First-principles data

crystal & symmetry & method & remark & result \\
\hline
Fm$\bar{3}$m Cu (100)/Pbcn CaNb$_2$O$_6$ (010) interface & - & r²SCAN+rVV10 & this method failed a lab check: work of separation & W$_{sep}$ 1.03 J/m2 \\
indium monosulfide (InS) & Pnnm, No. 58 & r2SCAN & - & net spin moment 0.00 Bohr magnetons per atom \\
Sr (111) on top of CaF$_2$ (110) & - & r²SCAN+rVV10 with HSE06 band edges & - & barrier height Φ$_{Bn}$ 1.91 eV \\
Al$_2$O$_3$ with an AuNi metal gate & - & r2SCAN & a learned potential made the glass; this method failed a lab check: effective work function on HfO₂ & effective workfunction Φ$_{eff}$ 4.85 eV \\